Calculations on amorphous Ta₃₆Si₁₄N₅₀ with one added V atom (relaxed from the largest voids, mean over sites) with RPBE on r²SCAN geometries (remark: not checked against measurements; a learned potential made the glass; the glass settled further at some sites; an estimate, as the glass settled further at some sites) yield an E_sol vs. bulk V of -0.16 eV.
Calculations on an additional Ir atom in organosilicate glass (SiCOH) containing one CH3 group for every three Si (charge -1, Fermi level at mid-gap, mean over cells' lowest sites) with DD-PBE0 on r²SCAN geometries (remark: not checked against measurements; the glass is a bond-switching model) yield an E_sol (ref. free Ir atom) of -0.53 eV.
With DFT (r2SCAN), we obtain for a substitutional Rh impurity at the C site (Rh_C) in vanadium aluminium carbide (V₂AlC) (P6₃/mmc) (remark: not checked against measurements) a dissolution energy of Rh with bulk Rh and diamond as reference states of 5.24 eV.
With PBEsol on r²SCAN geometries, we obtain for a substitutional Pd impurity at the Sc site (Pd_Sc) in ScAl (Pm3̄m) (rich limits set by the pure elements or spontaneous vacancies, ignoring other compounds) (remark: not checked against measurements; may not be converged with the cell's size) a solution energy of Pd under Sc-rich conditions, relative to bulk Pd of -0.48 eV and a solution energy of Pd under Al-rich conditions, relative to bulk Pd of -1.42 eV.
With PBEsol on r²SCAN geometries, we obtain for a substitutional Na impurity at the Si site (Na_Si) in zirconium disilicide (ZrSi₂) (Cmcm) (the lowest of the inequivalent sites, rich limits set by the pure elements or spontaneous vacancies, ignoring other compounds) (remark: not checked against measurements) a solution energy of Na under Zr-rich conditions, relative to bulk Na of 0.95 eV and a solution energy of Na under Si-rich conditions, relative to bulk Na of 2.09 eV.
Calculations on one N2 molecule in amorphous phase of HfAl₂O₅ (at one cell's lowest site, centred 0.98 Å from the nearest atom of the undisturbed glass, closest contact N to Hf 2.36 Å) with r²SCAN+rVV10 (remark: not checked against measurements; a learned potential made the glass; bonds of the glass change; for the intact gas, which may also react with the glass) yield a solution energy E_sol (gas-phase reference, negative = bound) of 0.81 eV and a solution-energy zero-point correction ΔE_ZPE of 0.08 eV.
Calculations on a substitutional Ti impurity at the Ta site (Ti_Ta) in tantalum(III) nitride (TaN) (P6̄2m) (the lowest of the inequivalent sites) with RPBE on r²SCAN geometries (remark: not checked against measurements; may not be converged with the cell's size) yield a defect formation energy of dissolved Ti, chemical potentials fixed by bulk Ti and bulk Ta of -1.37 eV.
With PBEsol on r²SCAN geometries, we obtain for an added Zr atom in a-TiB₂ (relaxed from the largest voids, mean over sites) (remark: not checked against measurements; a learned potential made the glass; the glass settled further at some sites; an estimate, as the glass settled further at some sites) an E_sol vs. bulk Zr of -1.64 eV.